First-principles data

## wurtzite ZnO(10-10) face after fluorination to 11.9 F atoms per nm², Cl atom (in Cl3Si; bonded to Si; one of 3 alike) of reacted SiCl4 (split into Cl3Si (on O) and Cl (on Zn)), coverage 0.75 per nm²
r2SCAN+rVV10 results
remark: the surface is metastable, as it has a lower form; other products may be lower
d(Cl–Si): 2.04 Å
height h above the top non-H atom of the adsorbate-free slab: 0.7 Å

## bare (0001) face of beta-Si3N4, Cl atom (in Cl2HSi; bonded to Si, and to Si of the surface) of reacted SiHCl3 (split into Cl2HSi (on N and Si) and Cl (on Si)), coverage 0.67 per nm²
r2SCAN+rVV10 results
remark: the surface is metastable, as it has a lower form; other products may be lower
d(Cl–Si): 2.17 Å
adsorbate–surface Cl–Si bond length: 2.32 Å
height h above the top non-H atom of the adsorbate-free slab: 1.7 Å

## adsorbate-free W(110), Cl atom (bonded to Si, and to W of the surface; one of 4 alike) of intact adsorbed Si2Cl6, coverage 0.88 per nm²
r2SCAN+rVV10 results
remark: at best metastable, as a reacted form is lower
d(Cl–Si): 2.07 Å
adsorbate–surface Cl–W bond length: 2.78 Å
height h above the top non-H atom of the adsorbate-free slab: 2.8 Å